Computed values

According to DFT-PBEsol, the point defect Sb_Sn in SnSiTe3 (P-1, triclinic) (substitution level 1/6) has a substitution energy of 0.5 eV.